Formula	Symmetry	Case	Theory	Remark	Result	experiment
tetragonal Ca₃Al₂O₆	I4/mmm	-	r2SCAN+rVV10 with independent particles and HSE06's gap, at long wavelengths	-	long-wave birefringence by independent particles 0.033; long-wave refractive index by independent particles 1.79	Ca3Al2O6 (cubic, Pa-3): refractive index = 1.71 (at 589 nm, light microscopy)
tetragonal CdSb₂	I4₁22	-	G0W0 from r2SCAN (with r2SCAN's spin-orbit coupling added)	-	theoretical least direct gap by G0W0 with spin-orbit coupling 0.56 eV; theoretical excess of the least direct gap over the band gap by G0W0 with spin-orbit coupling 0.24 eV	-
monoclinic Dy₂Fe₁₅Co₂C	C2/m	-	r²SCAN	4f moments left out	largest atomic moment 2.88 μB; magnetisation 1.84 T; size of the spin polarisation at Fermi level 34 %; lead of parallel spins over the best other order 82 meV per magnetic atom	-
tetragonal ordered Mg₀.₂₅Zn₀.₇₅Se	I4̄2m	temperature: 300, grain: 1	Boltzmann equation in the hybrid HSE06	-	mean lattice thermal conductivity at 300 K by the Boltzmann equation in HSE06 12.90 W/(m K); lattice thermal conductivity in its worst direction at 300 K by the Boltzmann equation in HSE06 12.89 W/(m K); ratio of the best direction's lattice thermal conductivity to the worst's at 300 K by the Boltzmann equation in HSE06 1.00; mean width of the phonons, as a share of their frequency, at 300 K by the Boltzmann equation in HSE06 0.80 %; share of the lattice thermal conductivity that is tunnelling between modes at 300 K by the Boltzmann equation in HSE06 1.00 %; mean lattice thermal conductivity in grains of 1 nm at 300 K by the Boltzmann equation in HSE06 0.450 W/(m K)	-
orthorhombic Zr₄CoN₂	Cmcm	-	a learned potential, quasi-harmonic to first order, on a structure that the potential relaxed and DFT didn't	-	mean linear thermal expansion at 300 K by a learned potential 6.4 10⁻⁶/K; mean linear thermal expansion from 300 to 1000 K by a learned potential 7.2 10⁻⁶/K; mean Grüneisen parameter at 300 K by a learned potential 1.51; thermal pressure coefficient at 300 K by a learned potential 3.62 MPa/K; thermal expansion along a at 300 K by a learned potential 7.3 10⁻⁶/K; thermal expansion along b at 300 K by a learned potential 6.5 10⁻⁶/K	-
cubic Ba₂YBiO₆	Fm3̄m	(110) slab	r2SCAN+rVV10	-	surface energy 1.38 J/m2	-
orthorhombic Ba₂Pt₃	Cmce	-	Ziman's formula (on r2SCAN's electron-phonon coupling, with PBEsol's spin-orbit correction)	-	rise of the phonon-limited resistivity with temperature at 300 K 0.341 % per K	-
triclinic SrY₂Si₃O₁₀	P1̄	-	r2SCAN+rVV10	-	bulk modulus 88 GPa	-